DFT results

Q: What does RPBE//rev-vdW-DF2 give for the reaction CH3CC* → CH3C* + C* on Rh(111)?
A: The reaction barrier measured from the adsorbed reactant is 0.72 eV.

Task: estimate the rev-vdW-DF2//r2SCAN+rVV10 result for MoO2Cl2 adsorbed on bare amorphous HfO2 (1.19 nm² cell) (remark: this method missed its lab check on desorption; one patch of a glass that a learned potential made).
Answer: molecular adsorption energy, E(surface + molecule) − E(surface) − E(molecule) -2.62 eV

Q: What does RPBE//r2SCAN+rVV10 give for the reaction SiMe3(NMe2) → SiMe3* + NMe2* (SiMe3(NMe2) = (dimethylamino)trimethylsilane) on clean ruthenium (10$\bar{1}$0) surface (in-plane cell area 0.92 nm²) (remark: r2SCAN+rVV10 missed its lab check on barriers; its electronic state is in doubt; r2SCAN+rVV10's magnetism here may be an artefact)?
A: The E$_a$ from the adsorbed state is 1.44 eV and the TS energy relative to separated reactants is 1.60 eV.

Q: What does ωB97X-D3(BJ) give for gaseous BaF2⁻ (doublet, anion of: barium difluoride)?
A: The Ba Hirshfeld charge is 0.06 e, the Hirshfeld atomic charge of each F is -0.53 e, the Hirshfeld N$_α$ − N$_β$ for the Ba atom is 0.99 and the Hirshfeld spin population per F atom is 0.00.

Q: What does B3LYP-D4/C-PCM with no outer waters give for [Ag(SO$_4$)(H$_2$O)$_3$]− in water (distorted tetrahedral, singlet, ligand bound by 1 sulfuryl O; ligand, in any protonation state: sulfate) (remark: a structure keeps a stray imaginary mode)?
A: The O–H distance for the bond involving the most positive hydrogen atom is 0.971 angstrom, the ZPE is 232.6 kJ mol⁻¹ and the CN(Ag) is 4.

Task: estimate the r2SCAN-D4/SMD//B3LYP-D4 result for the aqueous GaF$_2$(H$_2$O)-OGa(OH)$_2$(H$_2$O) + F⁻ reaction (Ga–O cleavage, Ga$_2$O$_3$ cluster model) (extra explicit waters: 3, etchant: 1 M, path: new group binds to the metal first) (remark: this method missed its lab check; includes the metal's uptake of water; the metal may hold too few waters; forms with a further bridge, which can be much lower, were left out).
Answer: ΔG of the reactant complex vs. separated reactants (25 °C) -21.4 kJ mol⁻¹, Gibbs energy of activation Δ‡G for TS1 measured from the isolated reactants (formation of the Ga-F bond, 25 °C) -4.3 kJ mol⁻¹, free energy at 25 °C of the intermediate with the bond unbroken and a new non-aqua ligand on the metal centre, relative to the isolated reactants -40.9 kJ mol⁻¹, Gibbs free energy of TS2 (Ga–O bond cleavage) relative to the separated reactants at 25 °C -8.2 kJ mol⁻¹ and Gibbs energy ΔG of the post-reactive complex relative to the reactants at infinite separation (25 °C) -24.9 kJ mol⁻¹

Task: estimate the hybrid DFT (HSE06) result for tetragonal (P42/nmc) HfO2 with N on 3.12% of the anion sites and compensating vacancies on 1.56% of the O sites (stress-free, Hf32O61N2 cell) (remark: not checked against measurements; the tetragonal cell is distorted, and is tetragonal only on average).
Answer: mean electronic dielectric constant 4.52

Q: What does rev-vdW-DF2 give for the reaction AlH(CH$_3$)$_2$F* → AlH(CH$_3$)F* + CH$_3$* on Al-terminated γ-TiAl(110) (remark: this method missed its lab check; further bonds break past the saddle)?
A: The reaction barrier measured from the adsorbed reactant is 0.20 eV.

Task: estimate the r2SCAN+rVV10 result for Mo(C6H6)2 adsorbed on clean platinum (111) surface (in-plane cell area 1.07 nm²) (remark: crowded by its periodic images; its electronic state is in doubt; the adsorbed molecule has a nearly broken bond).
Answer: molecular adsorption energy, E(surface + molecule) − E(surface) − E(molecule) -3.70 eV

Task: estimate the ωB97M-V/SMD//B3LYP-D4 result for the Si(GeH$_3$)F$_2$-GeH$_3$ + H$_2$O$_2$ reaction in water (Si–Ge bond oxidation, cluster model of SiGe) (stepwise oxidative pathway, 1 M etchant, 3 added explicit waters) (remark: this method missed its lab check).
Answer: ΔE$_{elec}$ of the reactant complex vs. separated reactants -26.9 kJ mol⁻¹, electronic energy of the first transition state (Si–O bond formation with hydrogen transfer) with respect to the isolated reactants -14.1 kJ mol⁻¹, electronic energy ΔE of the addition intermediate referenced to the free reactants -18.7 kJ mol⁻¹, electronic energy of the second transition state relative to the separated reactants (Ge-O forms, Si-Ge breaks, O-O breaks and 2 H transfers) 18.5 kJ/mol and ΔE$_{el}$(separated reactants → product complex) -511.4 kJ mol⁻¹

Q: What does LAK give for hexagonal ZrIrSn (space group No. 189) (r2SCAN-optimized geometry)?
A: The ρλ along the a axis at constant λ is 408 ×10⁻¹⁶ Ω m², the ρλ along the c axis at constant λ is 14.3 ×10⁻¹⁶ Ω m² and the ρλ product (constant mean free path, from the direction-averaged conductivity) is 40.0 ×10⁻¹⁶ Ω m².

Q: What does rev-vdW-DF2 give for ring fragment cyclo[C(CH$_2$CH$_3$)CH$_2$CH$_2$CH$_2$CH] adsorbed on the Al-terminated RuAl(100) facet (remark: this method missed its lab check)?
A: The adsorption energy ΔE$_{ads}$ (exothermic negative) is -0.99 eV and the formation energy referenced to gas-phase CH$_4$ and H$_2$ is 4.89 eV.